Calculated properties

We ran rev-vdW-DF2 on surface-bound SiH3N(CH3)2 on IrSi (011) in the b < a < c axis setting, Si-terminated (remark: this method missed its lab check; a pose with a barely broken bond is lower; some starts fell apart, so it may be short-lived) and found that its adsorption energy (negative if bound) is -1.49 eV and its formation energy (against CH4(g), NH3(g), SiH4(g) and H2(g)) is 0.13 eV.
When SiMe3(NMe2) adsorbed on α-cristobalite SiO2(101) with 4.9 Si-CH3 per nm² (coverage 0.61 × 10¹⁴ cm⁻², molecular state) is calculated with RPA+rSE@PBEsol//r²SCAN+rVV10 (remark: not checked against measurements), the adsorption energy (negative if bound) is -0.40 eV.
We ran RPA+rSE@PBEsol//r²SCAN+rVV10 on H2S on the unpassivated (111) face of bixbyite-phase In2O3 (coverage 0.56 × 10¹⁴ cm⁻², molecular state) (remark: at best metastable, as a reacted form is lower in r2SCAN+rVV10) and found that its adsorption energy (negative if bound) is -0.62 eV.
We ran r²SCAN+rVV10 on NbCl5 on Ru(0001) precovered with 0.25 ML O in hcp sites, (2×2) cell (coverage 0.99 × 10¹⁴ cm⁻², molecular state) (remark: not checked against measurements) and found that its adsorption energy (negative if bound) is -3.39 eV.
When 3-hexyne adsorbed on Si(100)-(2×1), with one Cl on each dimer atom (coverage 0.85 × 10¹⁴ cm⁻², molecular state) is calculated with RPBE-D3//r²SCAN+rVV10 (remark: not checked against measurements; at best metastable, as a reacted form is lower in r2SCAN+rVV10), the adsorption energy (negative if bound) is -0.39 eV.
When adsorbed C2H4 on Ir(211) is calculated with r²SCAN+rVV10//rev-vdW-DF2 (remark: the same calculation in rev-vdW-DF2 missed its lab check), the adsorption energy (negative if bound) is -2.26 eV and the formation energy (against CH4(g) and H2(g)) is 0.35 eV.
We ran ωB97M-V//r²SCAN+rVV10 on ZrCp(NMe2)3 adsorbed on hydroxylated anatase TiO2(001), with 4.7 terminal OH per nm² (coverage 0.78 × 10¹⁴ cm⁻², molecular state) (remark: not checked against measurements; the real surface's reconstruction is left out; at best metastable, as a reacted form is lower in r2SCAN+rVV10) and found that its adsorption energy (negative if bound) is -1.22 eV.
When MoO2Cl2 on Mo(110) with 3.6 preadsorbed CH3 per nm² (cell cross-section 1.12 nm^2) is calculated with rev-vdW-DF2 (remark: this method missed its lab check on clean surfaces), the adsorption energy (negative if bound) is -4.44 eV.
When F adatom on Al/Co-terminated CoAl(110) is calculated with optB88-vdW//rev-vdW-DF2 (remark: the same calculation in rev-vdW-DF2 missed its lab check), the adsorption energy (negative if bound) is -4.76 eV and the formation energy (against HF(g) and H2(g)) is -0.97 eV.
We ran r²SCAN+rVV10 on SiMe3(NHSiMe3) adsorbed on fluorinated α-Al2O3(0001), with 15.3 bridging F per nm² (coverage 0.73 × 10¹⁴ cm⁻², molecular state) (remark: not checked against measurements) and found that its adsorption energy (negative if bound) is -0.46 eV.
We ran rev-vdW-DF2 on Ni(PF3)4* on Si-terminated NiSi2(111) (remark: this method missed its lab check) and found that its adsorption energy (negative if bound) is -0.49 eV and its formation energy (against Ni(s), HF(g), PH3(g) and H2(g)) is -8.00 eV.
When atomic Cl adsorbed on bare cubic TaN(100), distorted (adsorbate surface density 0.65 × 10¹⁸ m⁻²) is calculated with vdW-DF2 (remark: the same calculation in r2SCAN+rVV10 missed its lab check; the thin slab distorts; the surface is metastable, as it has a lower form), the adsorption energy (negative if bound) is -4.06 eV and the adsorption energy (against half a free Cl2 molecule) is -2.92 eV.
When HfF4 on clean Cu(111) (coverage 1.14 × 10¹⁴ cm⁻², molecular state) is calculated with r²SCAN+rVV10 (remark: this method missed its lab check), the adsorption energy (negative if bound) is -0.65 eV.
We ran RPA@PBEsol//r²SCAN+rVV10 on acetylacetone (enol) adsorbed on hydroxylated monoclinic HfO2(-111), with 2.3 terminal OH, 2.3 bridging OH and 2.3 H2O per nm² (coverage 0.76 × 10¹⁴ cm⁻², molecular state) (remark: not checked against measurements; at best metastable, as a reacted form is lower in r2SCAN+rVV10) and found that its adsorption energy (negative if bound) is -1.04 eV.
When Si(OEt)4 adsorbed on bare monoclinic ZrO2(-111) (coverage 0.75 × 10¹⁴ cm⁻², molecular state) is calculated with r²SCAN+rVV10 (remark: not checked against measurements), the adsorption energy (negative if bound) is -3.19 eV.
We ran r²SCAN+rVV10//rev-vdW-DF2 on HCN adsorbed on Si/Ti-terminated Ti5Si3(0001) (remark: the same calculation in rev-vdW-DF2 missed its lab check; run without spin, with rev-vdW-DF2's change with spin added; the program warned about an electronic state) and found that its adsorption energy (negative if bound) is -4.42 eV and its formation energy (against CH4(g), NH3(g) and H2(g)) is -0.84 eV.